Simulation summary

Q: What does r2SCAN with HSE06 band edges give for a La_Si center in zinc-blende GeSi (remark: not converged with the cell's size; a charge may not be stable; unreliable, as a larger cell changes the relaxation energy greatly; this method missed its lab check on levels)?
A: The avg. phonon energy (h⁺ capture at q = -1) is 19 meV.

Q: What does DD-RSH-CAM give for a Ga_Mo center in 2H-molybdenum(IV) selenide (P63/mmc) (remark: this method missed its lab check)?
A: The charge-state transition level (0/−) referenced to the VBM is 0.52 eV, the charge-state transition level (0/−) under the CBM is 0.86 eV, the charge-state transition level (−/2−) referenced to the VBM is 0.93 eV and the charge-state transition level (−/2−) under the CBM is 0.45 eV.

Task: estimate the HSE06+rVV10 on r2SCAN+rVV10 geometries result for Cu adatom on free-standing graphene with a F-passivated six-atom pore (one ring missing), one F on each of the 6 rim atoms (remark: not checked against measurements; a trap on the path costs more to leave).
Answer: through-plane migration barrier across the sheet from the landing site 1.15 eV

Q: What does ωB97M-V/SMD//B3LYP-D4 give for the attack of OH⁻ on Si(OH)3-OSn(OH)3 (a cluster representing tin silicate) that breaks the Si–O bond in water (3 further explicit waters, etchant at 1 mol/L, an alternative to the lowest path found, associative path) (remark: this method missed its lab check; the metal has fewer neighbors than in many solids, so may react far more easily than its film; the metal may hold too few waters; forms with a further bridge, which can be much lower, were left out)?
A: The Δ‡G at 25 °C (greatest increase from the reactants or any preceding local minimum) is 104.5 kJ/mol.

Task: estimate the transition-state theory on ωB97M-V//r2SCAN+rVV10 result for the reaction HfCl4 → HfCl3* + Cl* at a full inhibitor layer of butylamine (bound by BuNH2 + OH* → C4H10N* + H2O; 4.2 per nm²), less one molecule per cell, on amorphous HfO2 with 6.7 OH/nm² (1.19 nm² cell, gas at 10 Pa) (remark: not checked against measurements; an unconfirmed saddle; one patch of a glass that a learned potential made; with estimated vibrations).
Answer: log10 of the first-order rate constant for reaction of the adsorbed species, in s⁻¹, at 250 °C 8.7

Task: estimate the DFT (r2SCAN) result for an O atom (bonded to 2 Ga and 1 Zn; 3.65 Å from the defect) at interstitial H (charge -1; as H on metal; nearest metals Zn at 1.6 Å, Ga at 1.8 Å, Zn at 2.8 Å, Zn at 2.9 Å and Ga at 2.9 Å) in amorphous In-Ga-Zn oxide (In:Ga:Zn = 1:3:2) (remark: not checked against measurements; a learned potential made the glass; usually not the lowest form at this charge; without the cell's charged background, about 0.2 eV higher per unit of positive charge; with the core hole its sign may differ).
Answer: O 1s binding energy shift in the initial-state approximation, relative to the O mean in the pristine film -0.58 eV and change in the atom's initial-state O 1s binding energy on introducing the defect -0.42 eV

Q: What does LAK on r2SCAN geometries give for an In atom (neighbours O at 2.11, 2.14, 2.17, 2.26, 2.28 and 2.61 Å; nearest metal In at 3.22 Å; 4.19 Å from the defect) at an O vacancy (charge +1; the missing O was bonded to 4 In; nearest metals In at 2.2 Å, In at 2.2 Å, In at 2.3 Å, In at 2.7 Å and In at 3.8 Å) in a-In–Ga–Zn–O with cation ratio In:Ga:Zn = 4:1:1 (remark: not checked against measurements; a learned potential made the glass; it may ionize in a larger cell; the isotropic part lacks core polarization; this form is never the stable one in HSE06)?
A: The isotropic hyperfine constant A_iso of ¹¹⁵In is 160 MHz, the smallest-magnitude eigenvalue of the In-115 hyperfine matrix is 158 MHz, the ¹¹⁵In HFCC (intermediate-magnitude principal component) is 158 MHz and the ¹¹⁵In hyperfine coupling tensor principal component (largest in magnitude) is 163 MHz.

Task: estimate the scalar-relativistic ωB97M-V result for a neutral Mn atom interacting with a neutral Hf atom in vacuum (lowest electronic state found, relative to the separate atoms) (remark: not checked against measurements; lacks spin-orbit coupling, which matters here).
Answer: E_int at R = 1.6 Å 4.633 eV, E_int at R = 1.8 Å 1.814 eV and E_int at R = 2 Å 0.593 eV